Simulation summary

Ba₃YbTa₂O₉ (barium ytterbium tantalum oxide) [No. 164] was studied in DFT (r2SCAN), where its number of 5d electrons per tantalum atom in filled states equals 2.4, its Ta 5d-band center vs. E_F (occupied states) equals -6.95 eV, its number of 2p electrons per oxygen atom in filled states equals 5.0 and its O 2p-band center vs. E_F (occupied states) equals -5.63 eV.

Within DFT (r2SCAN), Ta4CuGe [P4/mcc] is found to have a real part of the dielectric function at 633 nm of 7.5 and an Im(ε) at 633 nm of 24.